crystal & system & functional & remark & thermodynamic transition level ε(0/-2) relative to the valence band maximum of amorphous InGaZnO$_4$ [eV] \\
\hline
interstitial O near a-SiO$_2$ on a-InGaZnO$_4$, model 2 & in amorphous InGaZnO$_4$, 4.0 Å from interface 2, coordinated by 2 In and 1 Zn in charge state +1 and by 2 In and 1 Zn in charge state -2 & r2SCAN & one site in one model; the glass itself may hold the carrier; the defect moves or rebonds away from this site; not converged with the cell's size; the same calculation in HSE06 missed its lab check & 0.96 \\